Compound, Space group, System, Method, Remark, Electron work function [eV]
nickel bismuth selenide NiBiSe, P213, "(001) face, 12.3 Å film", PBEsol, -, 4.37
ZrPdIn2, Cmcm, "(001) surface, 3.5 Å film", optB88-vdW, -, 4.31
scandium indium selenide Sc3In2Se6, C2/m, "(010) face, 5.8 Å film", LDA, doubtful, 5.04
ZrSeTe, -, "neutral vacant selenium site (VSe) in a sheet, 36-atom cell", r2SCAN, doubtful, 4.82
Sc-Ag-Zn compound Sc4AgZn, P4/mmm, "(110) face, 9.2 Å film", r2SCAN+rVV10, -, 3.31
CuGe2As3, Imm2, "(010) face, 11.8 Å film", HSE06, -, 4.73
Ba-Sr-Zn compound Ba2Sr2Zn, I4/mmm, "(101) face, 12.1 Å film", SOGGA, -, 2.35
tantalum aluminum oxide Ta2AlO6, P42/mnm, "(001) face, 13.4 Å film", r2SCAN+SOC, -, 4.82
palladium tin selenide PdSnSe2, R-3m, "(11-20) face, 3.9 Å film", rVV10, -, 4.68
barium cobalt boride BaCo2B2, I4/mmm, "(101) face, 13.7 Å film", r2SCAN, -, 3.77
Hf-Pd-Au compound HfPd2Au, P4/mmm, "(110) face, 7.3 Å film", r2SCAN, -, 4.56
Ba-Cu-Zn compound Ba4CuZn, P4/mmm, "(101) face, 11.5 Å film", r2SCAN, -, 2.44
Mo-Co-Al compound MoCo2Al, P4/mmm, "(110) face, 5.7 Å film", LDA, -, 4.89
Ti-Ir-Co-Al compound TiIrCoAl, P4mm, "(110) face, 8.5 Å film", r2SCAN, -, 4.70
Zr-Pd-Au compound ZrPd6Au2, C2/m, "(100) face, 4.2 Å film", r2SCAN, -, 5.09
titanium molybdenum carbide TiMoC, I41md, "(110) face, 7.5 Å film", PBEsol, -, 3.60
MgIn2, P-62m, "(10-10) surface, 9.7 Å film", PBEsol, -, 3.68
AuIn2, Fm-3m, "(311) surface, 7.9 Å film", MGGAC, -, 4.38
V-Cr compound V3Cr4, R3m, "(11-20) face, 6.1 Å film", r2SCAN, -, 4.88
scandium zirconium phosphide ScZrP2, P4/mmm, "(110) face, 5.2 Å film", HSE06, doubtful, 3.68
Ta-V-Mo compound Ta2VMo3, P4/mmm, "(101) face, 6.0 Å film", r2SCAN+SOC, -, 3.79
Fe2MnGeN, I4/mcm, "(100) surface, 5.1 Å film", vdW-DF2, not the ground state, 4.60
niobium tin selenide Nb4SnSe8, F-43m, "(001) face, 5.3 Å film", HSE06, -, 5.07
lanthanum copper nickel germanide LaCuNiGe2, I-4m2, "(100) face, 6.3 Å film", SG4, -, 3.73
W-Pd-Au compound WPd4Au, Pmmm, "(110) face, 4.5 Å film", MS-PBEl, -, 4.86
PdZrSb2, -, "(100) film, about 8 Å thick (on the ordered crystal's own axes)", r2SCAN, -, 4.44
Ti-Nb-Mo compound TiNbMo5, Fmm2, "(010) face, 11.2 Å film", PBEsol, -, 4.62
MgTi2Ga2, P4/mbm, "(100) surface, 3.5 Å film", PBEsol, -, 4.16
Zr-Pt-Ga-Bi compound Zr2Pt2GaBi, I-42d, "(110) face, 8.9 Å film", LDA, -, 4.18
hafnium diboride (HfB2), -, "thin film exposing the (10-11) face, about 15 Å thick, with Ti for the outermost Hf", PBEsol, -, 4.72
Pt10GeSi4, C2/m, "(100) surface, 10.2 Å film", PBEsol, -, 5.36
LaRhNiAl2, P4/nmm, "(100) surface, 6.4 Å film", r2SCAN+rVV10, -, 3.82